First-principles data

Q: What does DD-RSH-CAM give for interstitial As in Zn2SnO4 in P4122 (remark: the guest may have taken a host atom's site)?
A: The nearest-neighbour As–O distance, charge state +5 is 1.81 angstrom.